DFT results

When AlH₃ in R-3c (-0.8% biaxial strain in the (0001) plane) is calculated with DFT (LDA) (remark: doubtful), the m_h* (harmonic average over directions) is 1.171 m_0. We ran DFT-PBEsol on CSn2SiO8 in P3m1 (remark: doubtful) and found that its m_h* (harmonic average over directions) is 3.406 m_0. When ordered Mg₀.₅Cd₀.₅SnO₃ in R3 (+1% biaxial strain in the (0001) plane) is calculated with PBEsol+D3, the m_h* (harmonic average over directions) is 2.180 m_0. We ran DFT-PBE on Sr3HfSn2O9 in P4/mmm and found that its m_h* (harmonic average over directions) is 1.764 m_0.